Computed values

| compound | space group | system | method | remark | result |
|---|---|---|---|---|---|
| ordered Hf0.5Zr0.5O2 | Cmmm | Zr-site Re (ReZr) | DD-RSH-CAM | - | most positive stable charge state 3 e |
| As2Se3 | C2/m | Se-site B (BSe), 4i lattice site, nearest-neighbour shell of 3 As atoms, mean separation 2.64 Å | r²SCAN+rVV10 with HSE06 band edges | a charge may not be stable; a lower state may be missing; a further charge may be stable; this method missed its lab check | most positive stable charge state 3 e |
| Ga3AlP4 | P-43m | interstitial Co, an ordered alloy | r²SCAN with HSE06 band edges | a lower state may be missing | most positive stable charge state 1 e; minimum stable charge q_min -1 e |